First-principles data

| compound | system | method | remark | result |
|---|---|---|---|---|
| CHF3 adsorbed on fluorinated wurtzite ZnO(10-10), with 11.9 F per nm² | coverage 0.75 per nm², intact | r²SCAN+rVV10 | the surface is metastable, as it has a lower form | deformation energy of the surface 0.05 eV; deformation energy of the adsorbate 0.02 eV; interaction term of the adsorption energy, with adsorbate and surface in their deformed geometries -0.50 eV; adsorption energy contribution from nonlocal vdW correlation -0.20 eV; zero-point vibrational energy difference upon adsorption 0.02 eV; maximum adsorbate vibrational wavenumber (harmonic approximation) 3148 cm-1 |
| ZnMe2 adsorbed on α-cristobalite SiO2(101) with 4.9 single silanols per nm² | coverage 0.61 per nm², intact | r²SCAN+rVV10 | - | deformation energy of the surface 0.10 eV; deformation energy of the adsorbate 0.10 eV; interaction term of the adsorption energy, with adsorbate and surface in their deformed geometries -0.77 eV; adsorption energy contribution from nonlocal vdW correlation -0.21 eV |
| Pt(MeCp)Me3 adsorbed on bare RuAl(110) | coverage 1.00 per nm², intact | r²SCAN+rVV10 | partly dissociated, with a bond stretched by over 18%; at best metastable, as a reacted form is lower in r2SCAN+rVV10 | deformation energy of the surface 1.10 eV; deformation energy of the adsorbate 6.18 eV; interaction term of the adsorption energy, with adsorbate and surface in their deformed geometries -9.72 eV; adsorption energy contribution from nonlocal vdW correlation -1.06 eV |
| tBuCOOH adsorbed on hydroxylated anatase TiO2(001), with 4.7 terminal OH per nm² | molecular adsorption, coverage 0.78 nm⁻² | r²SCAN+rVV10 | the real surface's reconstruction is left out | deformation energy of the surface 0.42 eV; deformation energy of the adsorbate 0.15 eV; interaction term of the adsorption energy, with adsorbate and surface in their deformed geometries -1.64 eV; adsorption energy contribution from nonlocal vdW correlation -0.27 eV |
| acetylacetone (enol) adsorbed on hydroxylated α-Al2O3(0001), with 15.3 bridging OH per nm² | molecular adsorption, coverage 0.73 nm⁻² | r²SCAN+rVV10 | - | deformation energy of the surface 0.05 eV; deformation energy of the adsorbate 0.01 eV; interaction term of the adsorption energy, with adsorbate and surface in their deformed geometries -0.90 eV; adsorption energy contribution from nonlocal vdW correlation -0.40 eV |
| Si(100)-(2×1) with one OH and one H on each dimer (OH all on the same side of the row) and adsorbed CH3 | molecular adsorption, coverage 0.85 nm⁻² | r²SCAN+rVV10 | a self-trapped state could be lower; the gap nearly closes, so it's sensitive to the cell and method; at best metastable, as a reacted form is lower in r2SCAN+rVV10; a bond of the surface opens | deformation energy of the surface 1.91 eV; deformation energy of the adsorbate 0.37 eV; interaction term of the adsorption energy, with adsorbate and surface in their deformed geometries -3.38 eV; adsorption energy contribution from nonlocal vdW correlation -0.16 eV; zero-point vibrational energy difference upon adsorption 0.17 eV; maximum adsorbate vibrational wavenumber (harmonic approximation) 3095 cm-1 |
| HfCp2Cl2 adsorbed on hydroxylated monoclinic ZrO2(-111), with 4.5 bridging OH per nm² | molecular adsorption, coverage 0.75 nm⁻² | r²SCAN+rVV10 | partly dissociated, with a bond stretched by over 18%; at best metastable, as a reacted form is lower in r2SCAN+rVV10; a bond of the surface opens | deformation energy of the surface 1.10 eV; deformation energy of the adsorbate 1.55 eV; interaction term of the adsorption energy, with adsorbate and surface in their deformed geometries -4.20 eV; adsorption energy contribution from nonlocal vdW correlation -0.76 eV |
| SiF4 adsorbed on hydroxylated hexagonal La2O3(0001) with 10.0 OH per nm² | molecular adsorption, coverage 0.83 nm⁻² | r²SCAN+rVV10 | one of several forms of this termination; the surface is metastable, as it has a lower form; a bond of the surface opens | deformation energy of the surface 1.33 eV; deformation energy of the adsorbate 3.79 eV; interaction term of the adsorption energy, with adsorbate and surface in their deformed geometries -7.67 eV; adsorption energy contribution from nonlocal vdW correlation -0.34 eV; zero-point vibrational energy difference upon adsorption 0.02 eV; maximum adsorbate vibrational wavenumber (harmonic approximation) 938 cm-1 |
| EtI adsorbed on TiN(111), with a full layer of O in the places of the next N, and H on one O in three | molecular adsorption, coverage 1.08 nm⁻² | r²SCAN+rVV10 | an idealized termination | deformation energy of the surface 0.01 eV; deformation energy of the adsorbate 0.00 eV; interaction term of the adsorption energy, with adsorbate and surface in their deformed geometries -0.57 eV; adsorption energy contribution from nonlocal vdW correlation -0.29 eV |
| B2H6 adsorbed on AlN(0001) with NH2 on 3/4 of the top Al atoms and NH3 on the remaining 1/4 | molecular adsorption, coverage 1.00 nm⁻² | r²SCAN+rVV10 | the slab has an unscreened polarization field | deformation energy of the surface 0.01 eV; deformation energy of the adsorbate 0.00 eV; interaction term of the adsorption energy, with adsorbate and surface in their deformed geometries -0.28 eV; adsorption energy contribution from nonlocal vdW correlation -0.16 eV |
| hexafluoroacetylacetone (enol) adsorbed on bare Rh(111) | coverage 1.01 per nm², intact | r²SCAN+rVV10 | - | deformation energy of the surface 0.31 eV; deformation energy of the adsorbate 2.17 eV; interaction term of the adsorption energy, with adsorbate and surface in their deformed geometries -4.98 eV; adsorption energy contribution from nonlocal vdW correlation -0.90 eV |
| NH(CH3)2 adsorbed on clean Mo(110) | molecular adsorption, coverage 0.89 nm⁻² | r²SCAN+rVV10 | - | deformation energy of the surface 0.11 eV; deformation energy of the adsorbate 0.03 eV; interaction term of the adsorption energy, with adsorbate and surface in their deformed geometries -1.59 eV; adsorption energy contribution from nonlocal vdW correlation -0.35 eV |
| aniline adsorbed on β-Si3N4(0001) with 6.0 F and 6.0 NH per nm² | molecular adsorption, coverage 0.67 nm⁻² | r²SCAN+rVV10 | - | deformation energy of the surface 0.03 eV; deformation energy of the adsorbate 0.01 eV; interaction term of the adsorption energy, with adsorbate and surface in their deformed geometries -0.70 eV; adsorption energy contribution from nonlocal vdW correlation -0.33 eV |
| pyridine adsorbed on the clean Cu(111) surface | molecular adsorption, coverage 1.14 nm⁻² | r²SCAN+rVV10 | - | deformation energy of the surface 0.09 eV; deformation energy of the adsorbate 0.02 eV; interaction term of the adsorption energy, with adsorbate and surface in their deformed geometries -1.09 eV; adsorption energy contribution from nonlocal vdW correlation -0.34 eV |
| adsorbed C2H4 on unpassivated Ge(100) with a p(2×2) buckled-dimer reconstruction | molecular adsorption, coverage 0.78 nm⁻² | r²SCAN+rVV10 | - | deformation energy of the surface 0.55 eV; deformation energy of the adsorbate 2.20 eV; interaction term of the adsorption energy, with adsorbate and surface in their deformed geometries -4.19 eV; adsorption energy contribution from nonlocal vdW correlation -0.18 eV; zero-point vibrational energy difference upon adsorption 0.06 eV; maximum adsorbate vibrational wavenumber (harmonic approximation) 3119 cm-1 |
| SiH2(NEt2)2 adsorbed on Si0.5Ge0.5(100)-(2×1), with one H on each dimer atom | molecular adsorption, coverage 0.41 nm⁻² | r²SCAN+rVV10 | one random arrangement of the alloy | deformation energy of the surface 0.01 eV; deformation energy of the adsorbate 0.01 eV; interaction term of the adsorption energy, with adsorbate and surface in their deformed geometries -0.62 eV; adsorption energy contribution from nonlocal vdW correlation -0.49 eV |
| H2S adsorbed on bare Ti(0001) | coverage 0.84 per nm², intact | r²SCAN+rVV10 | the slab's magnetism is unchecked; the slab's magnetism is probably much exaggerated; at best metastable, as a reacted form is lower in r2SCAN+rVV10 | deformation energy of the surface 0.04 eV; deformation energy of the adsorbate 0.03 eV; interaction term of the adsorption energy, with adsorbate and surface in their deformed geometries -1.08 eV; adsorption energy contribution from nonlocal vdW correlation -0.19 eV; zero-point vibrational energy difference upon adsorption 0.07 eV; maximum adsorbate vibrational wavenumber (harmonic approximation) 2383 cm-1 |
| CH3 adsorbed on a bare TiSi2 (C54) (001) slab | molecular adsorption, coverage 0.64 nm⁻² | r²SCAN+rVV10 | the thin slab distorts; the surface is metastable, as it has a lower form | deformation energy of the surface 0.19 eV; deformation energy of the adsorbate 0.50 eV; interaction term of the adsorption energy, with adsorbate and surface in their deformed geometries -2.89 eV; adsorption energy contribution from nonlocal vdW correlation -0.14 eV; zero-point vibrational energy difference upon adsorption 0.15 eV; maximum adsorbate vibrational wavenumber (harmonic approximation) 3083 cm-1 |
| TiCl4 on the fluorinated β-Ga2O3(010) surface carrying 2.9 terminal and 8.7 bridging F atoms per nm² | molecular adsorption, coverage 0.73 nm⁻² | r²SCAN+rVV10 | the surface is metastable, as it has a lower form | deformation energy of the surface 0.61 eV; deformation energy of the adsorbate 0.70 eV; interaction term of the adsorption energy, with adsorbate and surface in their deformed geometries -2.81 eV; adsorption energy contribution from nonlocal vdW correlation -0.45 eV; zero-point vibrational energy difference upon adsorption 0.03 eV; maximum adsorbate vibrational wavenumber (harmonic approximation) 500 cm-1 |
| adsorbed HBr on fluorinated monoclinic-phase HfO2(001) with a bridging F density of 7.6 nm⁻² | molecular adsorption, coverage 0.95 nm⁻² | r²SCAN+rVV10 | one of several forms of this termination; the surface is metastable, as it has a lower form; at best metastable, as a reacted form is lower in r2SCAN+rVV10 | deformation energy of the surface 0.08 eV; deformation energy of the adsorbate 0.00 eV; interaction term of the adsorption energy, with adsorbate and surface in their deformed geometries -0.68 eV; adsorption energy contribution from nonlocal vdW correlation -0.19 eV; zero-point vibrational energy difference upon adsorption 0.04 eV; maximum adsorbate vibrational wavenumber (harmonic approximation) 2542 cm-1 |
| ZrCl4 adsorbed on bare Ir(111) | coverage 0.98 per nm², intact | r²SCAN+rVV10 | - | deformation energy of the surface 0.29 eV; deformation energy of the adsorbate 2.56 eV; interaction term of the adsorption energy, with adsorbate and surface in their deformed geometries -5.26 eV; adsorption energy contribution from nonlocal vdW correlation -0.84 eV; zero-point vibrational energy difference upon adsorption 0.03 eV; maximum adsorbate vibrational wavenumber (harmonic approximation) 382 cm-1 |
| Hf(NMe2)4 adsorbed on bare amorphous InGaZnO4 | molecular adsorption, coverage 0.86 nm⁻² | r²SCAN+rVV10 | partly dissociated, with a bond stretched by over 18%; one small patch, and a learned potential made the glass | deformation energy of the surface 1.84 eV; deformation energy of the adsorbate 3.68 eV; interaction term of the adsorption energy, with adsorbate and surface in their deformed geometries -9.88 eV; adsorption energy contribution from nonlocal vdW correlation -1.11 eV |
| SiH2I2 on the pristine bixbyite Y2O3 (111) surface | molecular adsorption, coverage 0.52 nm⁻² | r²SCAN+rVV10 | at best metastable, as a reacted form is lower in r2SCAN+rVV10 | deformation energy of the surface 0.02 eV; deformation energy of the adsorbate 0.01 eV; interaction term of the adsorption energy, with adsorbate and surface in their deformed geometries -0.73 eV; adsorption energy contribution from nonlocal vdW correlation -0.35 eV; zero-point vibrational energy difference upon adsorption 0.01 eV; maximum adsorbate vibrational wavenumber (harmonic approximation) 2230 cm-1 |
| SiMe3(OMe) adsorbed on bare W(110) | molecular adsorption, coverage 0.88 nm⁻² | r²SCAN+rVV10 | - | deformation energy of the surface 0.12 eV; deformation energy of the adsorbate 0.21 eV; interaction term of the adsorption energy, with adsorbate and surface in their deformed geometries -1.39 eV; adsorption energy contribution from nonlocal vdW correlation -0.58 eV |